Simulation summary

Within DFT (r2SCAN), Ga on N's site in wurtzite GaN [P63mc] (charge -2) (remark: such values missed their lab check, which had only other elements) is found to have a Ga 2p E<sub>B</sub>(defective) − E<sub>B</sub>(pristine) in the initial-state picture for an atom 0.0 Å from the defect centre of -2.08 eV, an initial-state contribution to the Ga 2p XPS binding-energy shift from the pristine crystal, averaged over 4 atoms 2.2 Å from the defect centre of -1.29 eV and a Ga 2p E<sub>B</sub>(defective) − E<sub>B</sub>(pristine) in the initial-state picture for an atom 3.1 Å from the defect centre of -0.63 eV. Hf on Ga's site in zinc-blende GaAs [F-43m] (charge +1) was studied in DFT (r2SCAN) (remark: such values missed their lab check, which had only other elements; one k-point can split like atoms by about 0.3 eV), where its initial-state contribution to the Ga 2p XPS binding-energy shift from the pristine crystal, averaged over 12 atoms 4.1 Å from the defect centre equals 0.29 eV.